rhombohedral InSbSe₂Te (No. 160), +2% biaxial strain in the (0001) plane, other dimensions held; MACE-MPA-0+D3(BJ) (machine-learned potential); lowest optical phonon frequency at Γ (imaginary shown as negative): 32.69 cm-1